Computed values

1. wet-etch step in which HF in water breaks the Si-O bond of the SiO2 cluster model SiF3-OSiH3, 2 further explicit waters, etchant at 1 mol/L, associative path: B3LYP-D4/C-PCM (remark: this method missed its lab check) Gibbs free energy increase at 25 °C between the two points that define the ωB97M-V barrier 53.5 kJ mol⁻¹
2. wet-etch step in which H3PO4 in water breaks the Si-O bond of the SiO2 cluster model Si(OH)2F-OSiH3, 4 further explicit waters, etchant at 1 mol/L, associative path: B3LYP-D4/C-PCM (remark: this method missed its lab check) Gibbs free energy increase at 25 °C between the two points that define the ωB97M-V barrier 55.7 kJ mol⁻¹
3. wet-etch step in which H3PO4 in water breaks the Sc-N bond of the ScN cluster model Sc(OH)2(H2O)-NHSc(OH)2(H2O), 3 further explicit waters, etchant at 1 mol/L, a path on which the metal first binds the new group: B3LYP-D4/C-PCM (remark: this method missed its lab check; the metal has fewer neighbors than in many solids, so may react far more easily than its film; the metal may hold too few waters; ωB97M-V's barriers on metals are below measured ones; forms with a further bridge, which can be much lower, were left out) Gibbs free energy increase at 25 °C between the two points that define the ωB97M-V barrier 66.7 kJ mol⁻¹
4. Ge-H bond oxidation by H2O2 with NH3 in aqueous solution, Ge(SiH3)3-H cluster model of SiGe, 3 further explicit waters, etchant at 1 mol/L, its parts already together, one-step oxidation: B3LYP-D4/C-PCM (remark: this method missed its lab check; B3LYP-D4 and ωB97M-V disagree, so the saddle may be misplaced; ωB97M-V's barriers for Ge and SiGe are far above those from measured etch rates) Gibbs free energy increase at 25 °C between the two points that define the ωB97M-V barrier 115.2 kJ mol⁻¹
5. the aqueous cleavage of the Hf-O bond of Hf(OH)3-OHf(OH)3 (a cluster model of HfO2) by H3PO4, no further explicit waters, etchant at 1 mol/L, a path on which the metal first binds the new group: B3LYP-D4/C-PCM (remark: this method missed its lab check; the metal has fewer neighbors than in many solids, so may react far more easily than its film; the metal may hold too few waters; ωB97M-V's barriers on metals are below measured ones; forms with a further bridge, which can be much lower, were left out) Gibbs free energy increase at 25 °C between the two points that define the ωB97M-V barrier 62.1 kJ mol⁻¹
6. aq. ClO⁻ oxidation of GeH(SiH3)2-SiH3 (Ge-Si bond, cluster model for SiGe), 3 further explicit waters, etchant at 1 mol/L, multistep oxidation: B3LYP-D4/C-PCM (remark: this method missed its lab check; only the oxidant's O transfer was searched, and its Cl transfer may be much faster; ωB97M-V's barriers for Ge and SiGe are far above those from measured etch rates) Gibbs free energy increase at 25 °C between the two points that define the ωB97M-V barrier 53.6 kJ mol⁻¹
7. aqueous hydrolysis of Si(OH)3-OH at the Si–O linkage, 4 further explicit waters, in pure water, associative path: B3LYP-D4/C-PCM (remark: this method missed its lab check) Gibbs free energy increase at 25 °C between the two points that define the ωB97M-V barrier 88.7 kJ mol⁻¹
8. HO2⁻ attack on the Ti-N bond of TiF3-NH2 in water, with the O-O bond of HO2⁻ kept intact (cluster model of an oxidised Ti nitride surface), 3 further explicit waters, etchant at 1 mol/L, a path on which the metal first binds the new group: B3LYP-D4/C-PCM (remark: this method missed its lab check; the metal has fewer neighbors than in many solids, so may react far more easily than its film; the metal may hold too few waters; ωB97M-V's barriers on metals are below measured ones) Gibbs free energy increase at 25 °C between the two points that define the ωB97M-V barrier 40.7 kJ mol⁻¹